DFT results

r2SCAN + T-matrix and Boltzmann transport predicts that substitutional F on the C site (FC) in 4H-silicon carbide (4H phase, 1×10²⁰ cm⁻³ defects on C h sites, charge state +3, without free-carrier scattering, orientationally averaged) (remark: this method missed its lab check on dopants that give free carriers; the defect's scattering is probably a little low; rough, as a distortion around the defect is nearly unstable) has a κ_lat at 300 K with the defect modeled as a pure force-constant perturbation of 183 W m⁻¹ K⁻¹.